DFT results

cubic (B1) Al₀.₆₇Sc₀.₃₃N with 4.17% cation-site Zn and 4.17% anion-site O substitution, unstressed, disorder represented by a single Al₃₀Sc₁₆Zn₂N₄₆O₂ quasirandom cell | r2SCAN+rVV10 | effective CN of Al: 5.8 | d_mean(Al), bond length: 2.063 angstrom | effective CN of Sc: 5.9 | d_mean(Sc), bond length: 2.163 angstrom | effective CN of Zn: 5.6 | d_mean(Zn), bond length: 2.148 angstrom
Be/Ge co-doped zinc-blende AlN (8.33% Be and 8.33% Ge, as fractions of cation sites), unstressed, disorder represented by a single Al₄₀Be₄Ge₄N₄₈ quasirandom cell | r2SCAN+rVV10 | effective CN of Al: 4.0 | d_mean(Al), bond length: 1.885 angstrom | effective CN of Ge: 4.0 | d_mean(Ge), bond length: 1.870 angstrom | effective CN of Be: 3.9 | d_mean(Be), bond length: 1.819 angstrom
rock salt Al0.75Sc0.25N with Mg on 4.17% of the cation sites and Zr on 4.17% of the cation sites, stress-free, one quasi-random Al32Sc12Zr2Mg2N48 cell | r2SCAN+rVV10 | effective CN of Al: 5.9 | d_mean(Al), bond length: 2.068 angstrom | effective CN of Sc: 5.9 | d_mean(Sc), bond length: 2.162 angstrom | effective CN of Mg: 5.9 | d_mean(Mg), bond length: 2.176 angstrom
Al-substituted polar orthorhombic ZrO₂ with Al on 12.5% of cation sites and 3.12% of the O sites vacant to compensate it, (001) film, +2% biaxial strain, one Zr₂₈Al₄O₆₂ SQS | r2SCAN+rVV10 (remark: the polar phase is strongly distorted; a more distorted form of the stress-free polar phase is lower) | effective CN of Al: 4.9 | d_mean(Al), bond length: 1.893 angstrom | effective CN of Zr: 6.0 | d_mean(Zr), bond length: 2.131 angstrom | effective CN of O: 3.0 | d_mean(O), bond length: 2.092 angstrom
Li/P co-doped zinc-blende AlN (4.17% Li and 4.17% P, as fractions of cation sites), unstressed, disorder represented by a single Al₄₄Li₂P₂N₄₈ quasirandom cell | r2SCAN+rVV10 | effective CN of Al: 3.9 | d_mean(Al), bond length: 1.884 angstrom | effective CN of P: 3.9 | d_mean(P), bond length: 1.682 angstrom | effective CN of Li: 3.8 | d_mean(Li), bond length: 1.998 angstrom
In/Y co-doped zinc-blende AlN (12.5% In and 12.5% Y, as fractions of cation sites), unstressed, disorder represented by a single Al₃₆In₆Y₆N₄₈ quasirandom cell | r2SCAN+rVV10 | effective CN of Al: 4.0 | d_mean(Al), bond length: 1.910 angstrom | effective CN of Y: 4.0 | d_mean(Y), bond length: 2.203 angstrom | effective CN of In: 4.0 | d_mean(In), bond length: 2.135 angstrom
B/Lu co-doped zinc-blende AlN (4.17% B and 4.17% Lu, as fractions of cation sites), unstressed, disorder represented by a single Al₄₄B₂Lu₂N₄₈ quasirandom cell | r2SCAN+rVV10 | effective CN of Al: 4.0 | d_mean(Al), bond length: 1.892 angstrom | effective CN of Lu: 4.0 | d_mean(Lu), bond length: 2.119 angstrom | effective CN of B: 3.9 | d_mean(B), bond length: 1.675 angstrom
polar orthorhombic (Pca21) ZrO₂ with Al on 6.25% of the cation sites and Cl on 3.12% of the anion sites, unstressed, disorder represented by a single Zr₃₀Al₂O₆₂Cl₂ quasirandom cell | r2SCAN+rVV10 | effective CN of Al: 5.3 | d_mean(Al), bond length: 1.925 angstrom | effective CN of Zr: 6.4 | d_mean(Zr), bond length: 2.138 angstrom | effective CN of O: 3.2 | d_mean(O), bond length: 2.120 angstrom
rock salt Al0.75Sc0.25N with As on 4.17% of the anion sites, unstressed, disorder represented by a single Al₃₆Sc₁₂N₄₆As₂ quasirandom cell | r2SCAN+rVV10 | effective CN of Al: 5.4 | d_mean(Al), bond length: 2.054 angstrom | effective CN of Sc: 5.9 | d_mean(Sc), bond length: 2.179 angstrom | effective CN of N: 5.6 | d_mean(N), bond length: 2.077 angstrom
Si/C co-doped Al₀.₇₅Sc₀.₂₅N (2.08% Si on metal sites, 2.08% C on anion sites) constrained to the flat-layered hexagonal geometry, unstressed, disorder represented by a single Al₃₅Sc₁₂SiCN₄₇ quasirandom cell | r2SCAN+rVV10 | effective CN of Al: 4.5 | d_mean(Al), bond length: 1.967 angstrom | effective CN of Sc: 4.9 | d_mean(Sc), bond length: 2.105 angstrom | effective CN of Si: 4.1 | d_mean(Si), bond length: 1.836 angstrom
cubic rocksalt (B1) AlN with strontium and titanium substituting 4.17% and 4.17% of the cations, respectively, unstressed, disorder represented by a single Al₄₄Sr₂Ti₂N₄₈ quasirandom cell | r2SCAN+rVV10 | effective CN of Al: 5.8 | d_mean(Al), bond length: 2.033 angstrom | effective CN of Ti: 6.0 | d_mean(Ti), bond length: 2.066 angstrom | effective CN of Sr: 6.0 | d_mean(Sr), bond length: 2.297 angstrom
Li-Hf co-doped h-BN-like AlN (12.5% Li, 25% Hf of cation sites), constrained to be planar, unstressed, disorder represented by a single Al₃₀Hf₁₂Li₆N₄₈ quasirandom cell | r2SCAN+rVV10 | effective CN of Al: 4.4 | d_mean(Al), bond length: 1.963 angstrom | effective CN of Li: 4.7 | d_mean(Li), bond length: 2.135 angstrom | effective CN of Hf: 4.8 | d_mean(Hf), bond length: 2.081 angstrom